First-principles data

| crystal | space group | case | method | remark | substitution energy [eV] |
|---|---|---|---|---|---|
| Sr4PdZn3 | Pmm2 | gold atom occupying a zinc lattice site (site 3 of 3), 1 in 12 | DFT-PBEsol | - | -1.20 |
| Co2PtCu5 | Cmmm | zinc atom occupying a cobalt lattice site (next to 2 Co and 10 Cu), 1 in 8 | PET-OMat-S (machine-learned potential) | - | -0.97 |
| K2OsO2Cl4 | I4/mmm | tellurium atom occupying a chlorine lattice site, 1 in 16 | DFT-r2SCAN | - | 2.40 |
| CuInSiSe4 | I-4 | gallium atom occupying a silicon lattice site, 1 in 5 | r2SCAN+D4 | - | 0.22 |
| LaPd8In2 | P-1 | gold atom occupying a palladium lattice site (site 4 of 4), 1 in 24 | DFT-r2SCAN | - | 0.13 |
| ordered Hf0.75Zr0.25S0.5Se1.5 | P3m1 | nitrogen atom occupying a sulfur lattice site (site 1 of 2), 1 in 8 | DFT (LDA) | doubtful: it includes the strain energy of another functional's geometry | 0.81 |
| W3Mo3RuIr | R3 | platinum atom occupying an iridium lattice site, 1 in 4 | DFT (LDA) | doubtful: it includes the strain energy of another functional's geometry | 0.11 |
| ordered Mg0.125Zn0.875S0.875Te0.125 | P1 | antimony atom occupying a zinc lattice site (site 3 of 7), 1 in 14 | r2SCAN+SOC | doubtful: it includes the strain energy of another functional's geometry | 3.47 |
| In3SbTe6 | P21/m | iodine atom occupying a tellurium lattice site (site 1 of 6), 1 in 24 | r2SCAN+D4 | - | 0.10 |
| δ-tungsten mononitride | P-6m2 | chromium atom occupying a tungsten lattice site, 1 in 18 | MACE-MPA-0 (machine-learned potential) | - | -0.71 |
| Ta2Te3 | - | sulfur atom occupying a tellurium lattice site (site 2 of 3) in a sheet, 1 in 18 | DFT-r2SCAN | - | -1.10 |
| kesterite CZTSe | - | chlorine atom occupying a selenium lattice site, 1 in 20 | DFT (LDA) | doubtful: it includes the strain energy of another functional's geometry | -0.08 |
| NaBi2 | Fd-3m | tin atom occupying a bismuth lattice site, 1 in 16 | SevenNet-l3i5 (machine-learned potential) | - | -0.01 |
| Cs3CdBr5 | I4/mcm | zinc atom occupying a cadmium lattice site, 1 in 4 | DFT-PBEsol | - | -0.29 |
| B20 NiSi | P213 | Rh substituting for Si, 1 in 16 | DFT-HSE06 | - | -2.32 |
| TiWMn4 | F-43m | Mg substituting for Ti, 1 in 4 | DFT-PBEsol | - | 1.48 |